Computed values

DFT (r2SCAN) predicts that hP16-WB3 [P63/mmc] has a states at the Fermi level per eV per atom of its element (W 5d) of 0.13 and a states at the Fermi level per eV per atom of its element (B 2p) of 0.038. DFT (r2SCAN) gives SnHf5Sb2 [I4/mcm, No. 140] a colour CIELAB (L*) of 74, a colour CIELAB (a*) of 3, a colour CIELAB (b*) of 4 and a colour CIELAB (C*) of 5. DFT (r2SCAN) predicts that SbP2O7 [P21/c, No. 14] has a mean Bader charge (Sb) of 2.77 e, a mean Bader charge (P) of 3.89 e and a mean Bader charge (O) of -1.51 e. r²SCAN+rVV10 predicts that Po2Se3S [C2/m, No. 12] has a volume of 29.1 Å³ per atom.